With r2SCAN+rVV10, we obtain for the surface of amorphous InGaZnO4, initially clean, with HCl adsorbed at an areal density of 1.7 nm⁻² (1.16 nm^2 surface supercell) (remark: a rebuilt layer, which a real surface needn't reach; from a provisional projection; one patch of a glass that a learned potential made) a mean ICOHP of the intact back bonds to Ga, In before the modification (surface O bonded to 1 H of the added atoms) of -6.54 eV and a mean ICOHP of the intact back bonds to Ga, In after the modification (surface O bonded to 1 H of the added atoms) of -5.48 eV. With harmonic transition-state theory on r2SCAN+rVV10//rev-vdW-DF2, we obtain for SiH2I2(a) → SiHI2(a) + H(a) on the Si-terminated (10-12) face of NbSi2 (remark: the same calculation in rev-vdW-DF2 missed its lab check on barriers; it probably has a faster way to split; no saddle, as the path falls straight to the products; further bonds break past the saddle) a log10 k_b (s⁻¹ per site, unit coverages) at 300 °C of 10.5 and a reactive sticking coefficient at 300 °C (log10) of 0.0. Calculations on manganese as a solute on the (110) face of Mo (Im-3m, #229) (surface: vicinal (5 4 -1), unreconstructed, step direction: [1-11], terrace width: 11.5 Å, coverage: 1 Mn per 8.1 Å of step, site: step-attached adatom) with PBEsol yield a vertical distance above the unrelaxed step edge of -0.23 Å, a signed horizontal distance from the ideal, unrelaxed step edge (downhill positive) of 2.43 Å and a shortest Mn-Mo interatomic distance of 2.49 Å. Calculations on an S atom (bonded to C) of intact adsorbed COS on bare Ir(111) (coverage 0.98 per nm²) with RPBE ΔSCF on r2SCAN+rVV10 geometries (remark: not checked against measurements; at best metastable, as a reacted form is lower) yield a S 2p3/2 binding energy plus the adsorbate-free surface's work function minus the 2p3/2 binding energy of S bonded to C in gaseous COS of -3.30 eV.